Na substituting for Al (site 2 of 2) in D022 NbAl3 (space group I4/mmm) (6.67% Na) was studied in r2SCAN-L, where its density of states within about 0.4 eV of the Fermi level equals 0.367 states/eV per atom.
Within r2SCAN+SOC, substitutional chlorine on the selenium site (site 4 of 7) in Hf3Ta2S3Se7 (space group P3m1, #156) (1 in 21) is found to have a density of states within about 0.4 eV of the Fermi level of 0.352 states/eV per atom.
Within HSE06+D3(BJ), the neutral molybdenum vacancy (next to 5 Se and 1 Te) in Ta2Mo2Se7Te (space group Pm, #6) (24-atom cell) is found to have a density of states within about 0.4 eV of the Fermi level of 0.300 states/eV per atom.
Within DFT-HSE06, substitutional zinc on the gold site in AuInSn intermetallic (space group P6_3mc, #186) (1 in 8) is found to have a density of states within about 0.4 eV of the Fermi level of 0.349 states/eV per atom.